First-principles data

formula	symmetry	system	theory	remark	result
MgAl2O4 spinel	Fd-3m	Pt on Mg's site	r2SCAN with HSE06 band edges	spin-orbit coupling matters here, and is left out; less sure for a partly filled d or f shell; the host's gap may be too narrow	(-1/-2) defect level above the top of the valence band 4.94 eV; (-1/-2) defect level below the bottom of the conduction band 2.24 eV
sapphire (Al2O3)	-	substitutional N on the O site next to substitutional Ca on the Al site, in its lowest form at each charge	r2SCAN meta-GGA	its two charges lie on unlike sites or axes; not checked against measurements	(0/-1) defect level above the top of the valence band 1.34 eV; dε(0/-1)/dP, referenced to the VBM 2 meV/GPa; pressure coefficient of E_C − ε(0/-1) 47 meV/GPa
Si2CN4	Aea2	In on C's site	G₀W₀@r2SCAN + r2SCAN relaxation energies	an unsure finite-size correction; the carriers may be the host's own; a charge may not be stable; the host's gap may be too narrow; not converged with the cell's size; not checked against measurements	(-2/-3) defect level above the top of the valence band 5.23 eV
HfSiO4	I41/amd	interstitial Cu	r2SCAN with HSE06 band edges	a lower state may be missing; less sure for a partly filled d or f shell; a charge may not be stable; the carriers may be the host's own; an unsure finite-size correction; the host's gap may be too narrow	(+3/+2) defect level above the top of the valence band 0.22 eV; (+3/+2) defect level below the bottom of the conduction band 7.02 eV